Simulation summary

## amorphous SiO2 surface with 1.4 free OH/nm², etch step (*O)2SiF2 + HF(g) + HF(g) → (*O)SiF3 + *OH + HF(g) (HF breaking the Si-O back bond, with a second HF as the proton's relay; once the site has reacted with 1 HF), reacting Si: initial d(Si-F) = 1.58, 1.58 Å, d(Si-O) = 1.59, 1.60 Å, 1.60 Å bond broken, 1.45 nm² supercell
r2SCAN+rVV10 results
remark: not checked against measurements; a lower adsorbed state, with the proton already passed, may exist; one patch of a glass that a learned potential made; one site of one small amorphous model; the surface is metastable, as it has a lower form
co-adsorption energy of both molecules before reaction (negative if bound): -0.96 eV

## amorphous InGaZnO_x (In/Ga/Zn molar ratio 2/1/2), 11 non-hydroxyl O atoms (those within 4 Å of the defect) at interstitial H (charge +1; as a hydroxyl; nearest metals In at 2.6 Å, Zn at 2.7 Å, In at 2.7 Å, In at 2.7 Å and In at 2.8 Å)
r2SCAN results
remark: not checked against measurements; a learned potential made the glass; without the cell's charged background, about 0.2 eV higher per unit of positive charge
mean initial-state O 1s binding-energy shift (relative to the same atoms without the defect): 0.13 eV

## reaction SiF3-OSi(CH3)3 + OH⁻ (aqueous Si–O cleavage, cluster model for silylated oxides or low-k films), associative attack at 1 molar etchant, with 3 more water molecules included explicitly
LC-ωPBE-D3(BJ)/SMD//B3LYP-D4 results
remark: this method missed its lab check; the change with temperature is unreliable
log10 of the Eyring rate per bond in s⁻¹ (80 °C, 1 mol/L of etchant): 1.8

## gas-phase dissociation Si(vinyl)3 → Si(vinyl)2 + C2H3
B2GP-PLYP-D3(BJ)//ωB97X-D3(BJ) results
remark: not checked against measurements
bond dissociation energy at 0 K: 2.95 eV

## pristine Ir(111), C atom (in C2H6N; bonded to 3 H and N; one of 2 alike) of the adsorbed product of the step SiMe3* → SiMe2* + Me* (earlier: SiMe3(NMe2) dissociates at its bond to NMe2), coverage 0.98 × 10¹⁴ cm⁻²
r2SCAN on r2SCAN+rVV10 geometries results
remark: the product may have lower forms
Bader charge of C (ground state): 0.30 e
Bader charge of C (with the core hole, counting its charge): -0.76 e
adsorbate's gain of Bader electrons with the core hole (which overstates the charge transfer): 0.62

## bare Si(100), with buckled dimers (p(2×2)), Cl atom (bonded to Si of the surface; 1.7 Å above the adsorbate-free surface's top heavy atom; one of 2 alike) of reacted InCl3 (split into In (on Si) and 3 × Cl (on Si)), coverage 0.85 per nm²
PBEsol ΔSCF on r2SCAN+rVV10 geometries results
remark: not checked against measurements; other products may be lower
core-level Cl 2p3/2 binding-energy shift (relative to Cl bonded to In in gaseous InCl3): -1.96 eV

## single Ta-for-Si substitution 3.1 Å beneath the terminating Ni layer of δ-Ni2Si(100), shortest axis b, longest axis c
RPBE on rescaled rev-vdW-DF2 geometries results
remark: the same calculation in rev-vdW-DF2 missed its lab check on pure metals; reference state: metastable, as a structure with a displaced host atom lies lower
segregation energy (from the like site 3.5 Å deep, negative if this site is favored): -0.04 eV

## Ta3Sn (Pm-3n)
r2SCAN + Boltzmann transport with electron-phonon scattering results
remark: this method missed its lab check; the mean free path is too short for Boltzmann transport to be reliable
phonon-limited resistivity at 295 K: 198 μΩ cm
electron mean free path at 295 K, as ρλ over the phonon-limited resistivity: 0.543 nm

## an isolated pair of neutral V and Ru atoms, lowest electronic state found, relative to the separate atoms
scalar-relativistic MP2 results
remark: not checked against measurements
interaction energy (0.3 Å apart): 6842.5 eV
interaction energy (0.35 Å apart): 4570.3 eV
interaction energy (0.4 Å apart): 3185.9 eV
interaction energy (0.45 Å apart): 2288.9 eV
interaction energy (0.5 Å apart): 1680.7 eV
interaction energy (0.6 Å apart): 953.6 eV

## the gas-phase dissociative electron attachment e⁻ + ZrMeF3 → ZrF3 + CH3⁻
CCSD(T)//ωB97X-D3(BJ) results
remark: not checked against measurements
thermochemical threshold energy at 0 K: 3.09 eV

## GaN (P63mc), Ge on Ga's site at the threading edge (a-type) dislocation, Burgers vector 1/3⟨11-20⟩, line along [0001], glide plane (1-100), core structure: 5/7 ring, one defect per 10.4 Å of line
dielectric-dependent r2SCAN hybrid on r2SCAN geometries results
remark: the same calculation in r2SCAN missed its lab check in Si
binding energy to the dislocation (positive if they attract, charge +1): 0.86 eV

## P21/c monoclinic phase of ZrO2 with Si dopants on 6.25% of cation sites and Ce co-dopants on 6.25%, stress-free, Zr28Si2Ce2O64 SQS supercell, one configuration
LDA results
remark: the monoclinic phase is strongly distorted
mean static permittivity (at fixed strain): 19.6
lowest principal static permittivity (at fixed strain): 17.4
middle principal static permittivity (at fixed strain): 19.5
highest principal static permittivity (at fixed strain): 22.0

## sinoite (disilicon dinitride oxide), P_Si, charge -2, spin 1/2, about C1 symmetry, nucleus: Si with 1 O at 1.62 Å and 3 N at 1.72 to 1.74 Å, 2.74 Å from the atom with the most spin
HSE06 results
remark: this charge is never the stable one; the isotropic part lacks core polarization
principal ²⁹Si hyperfine value (smallest in size): -9.17 MHz
principal ²⁹Si hyperfine value (middle in size): -10.0 MHz
principal ²⁹Si hyperfine value (largest in size): -12.1 MHz

## NH2/NH-terminated amorphous Si3N4 (4.3 NH2/nm², 4.3 NH/nm²), reaction iPrOH → OiPr* + H* (by O-H scission, opening one of the surface's Si-N bonds; iPrOH = isopropanol), supercell area of 1.16 nm²
r2SCAN+rVV10 results
remark: this method missed its lab check on barriers; its edge-sharing tetrahedra may be unusually reactive; one patch of a glass that a learned potential made; the slab has a lower form
activation barrier (from the adsorbed state): 1.32 eV
transition-state energy (relative to the separated reactants): 0.41 eV

## the gas-phase dissociation CH3F → CH3 + F
r2SCAN-D4//ωB97X-D3(BJ) results
remark: not checked against measurements
bond dissociation energy at 0 K: 4.52 eV

## amorphous In-Ga mixed oxide with a molar In-to-Ga ratio of 3:1, Ga atom (bonded to 4 O; 3.46 Å from the defect) at interstitial H (charge +1; as a hydroxyl; nearest metals In at 2.4 Å, Ga at 2.7 Å, In at 2.7 Å, In at 2.8 Å and In at 2.9 Å)
HSE06 on r2SCAN geometries results
remark: such values missed their lab check; a learned potential made the glass
quadrupole coupling C_Q of ⁷¹Ga: 15.4 MHz

## Rh(111) with its terrace covered by 1.0 Br per nm², etch step *RhBr2 + *Br → RhBr3(g) (the Rh is an adatom, and takes Br from the terrace), cell area 0.99 nm²
r2SCAN+rVV10 results
remark: not checked against measurements; r2SCAN+rVV10's magnetism here may be an artefact; the open-shell product is less sure; the product is barely a minimum
desorption energy of the gaseous product: 5.75 eV

## reaction NiCp(NO)(g) + 2/3 Si3H8(g) → NiSi2(s) + CpH(g) + 13/6 H2(g) + NO(g)
ωB97M(2) with measured sublimation enthalpies and rev-vdW-DF2's formation energy of the solid results
remark: the same calculation in ωB97M-V missed its lab check
reaction enthalpy at 298 K: -0.38 eV

## amorphous In-Zn mixed oxide with a molar In-to-Zn ratio of 1:3, O atom (bonded to 1 In and 3 Zn at 1.95 to 2.25 Å), defect-free quenched configuration #2
HSE06 on r2SCAN geometries results
remark: such values missed their lab check; a learned potential made the glass
quadrupole coupling C_Q of ¹⁷O: -1.41 MHz

## amorphous InGaZnO_x (In/Ga/Zn molar ratio 1/3/6), H atom (neighbours Zn at 1.61 Å (which has 3 O), Zn at 1.65 Å (3 O); nearest O at 2.55 and 2.65 Å) at interstitial H (charge -1; as H on metal; nearest metals Zn at 1.6 Å, Zn at 1.6 Å, In at 2.7 Å, Zn at 3.1 Å and Zn at 3.2 Å)
HSE06 on r2SCAN geometries results
remark: such values missed their lab check, which had only other elements; a learned potential made the glass; usually not the lowest form at this charge; includes a lasting rearrangement of the glass
quadrupole coupling C_Q of ²H: 0.077 MHz
field-gradient asymmetry η: 0.37

## amorphous InGaZnO_x (In/Ga/Zn molar ratio 1/4/1), Ga atom (bonded to 4 O; 3.70 Å from the defect) at an O vacancy (charge 0; the missing O was bonded to 3 Ga; nearest metals Ga at 1.5 Å, Ga at 1.7 Å, Ga at 2.3 Å, Ga at 3.1 Å and Zn at 3.1 Å)
LAK on r2SCAN geometries results
remark: such values missed their lab check; a learned potential made the glass; the sign means little, as η is near 1
quadrupole coupling C_Q of ⁷¹Ga: -27.8 MHz

## wurtzite ZnO with 16.7% Mg on the cation sublattice, (0001) film, 0% biaxial strain, one Zn40Mg8O48 SQS
r2SCAN+rVV10 results
density: 5.284 g/cm³
effective polar phonon frequency (perpendicular to c): 423 cm-1
effective polar phonon frequency (along c): 395 cm-1

## bare W(110) surface, methoxo(methyl)bis(methylcyclopentadienyl)hafnium adsorbed on a full inhibitor layer of butylphosphonic acid (bound by BuPO3H2 → PC4H10O3* + ½ H2; 5.4 per nm²), supercell area of 1.48 nm²
r2SCAN+rVV10 results
shortest distance from the molecule's H to an inhibitor's H: 2.20 Å
height of the precursor's Hf above the undisturbed layer's top heavy atom: 3.1 Å
net Bader charge of the adsorbed molecule: 0.01 e

## amorphous InGaZnO_x (In/Ga/Zn molar ratio 1/2/1), O atom (bonded to 2 In and 1 Ga; 3.64 Å from the defect) at interstitial H (charge -1; as a hydroxyl; nearest metals Ga at 2.4 Å, In at 2.5 Å, Ga at 3.0 Å, In at 3.3 Å and Ga at 3.3 Å)
LAK on r2SCAN geometries results
remark: such values missed their lab check; a learned potential made the glass; metals trap two of the electrons, and in HSE06 such forms are almost never as stable as charge +1; includes a lasting rearrangement of the glass
quadrupole coupling C_Q of ¹⁷O: 5.09 MHz